Simulation summary

formula  system  method  remark  binding energy (positive if bound) relative to interstitial H 2.1 Å into the amorphous Al2O3 (Fermi level at mid-gap of amorphous Al2O3) [eV]
near-interfacial V_O defect with one H atom added, a-Al2O3 on a-SiO2  in the amorphous Al2O3, 2.1 Å away from interface 1  r2SCAN meta-GGA  one site in one model; an unsure charge correction; a lower structure may be missing; not checked against measurements  1.10